Simulation summary

Calculations on NiV2S6 [C2/m] with HSE06 hybrid DFT yield a calculated energy gap of 0.00 eV.
With r2SCAN+rVV10, we obtain for BaMnBiF [P4/nmm] a largest local spin moment inside an integration sphere of 4.27 μB.